At the PBEsol level, Ni2AgGe in P4/mmm shows a volume of 12.8 A^3/atom.

At the PET-OMat-S (machine-learned potential) level, AgCu2AsTe4 in I-42m shows a volume of 28.8 A^3/atom.